According to revPBE, Hg3SSeTe [Imm2] has a volume per atom of 25 A^3/atom.